Simulation summary

Within HSE06, cubic AlN4Ti3 (space group Pm-3m) (remark: doubtful: it includes the strain energy of another functional's geometry) is found to have an energy of mixing from AlN and TiN in the Fm-3m structure of 124.7 meV/atom.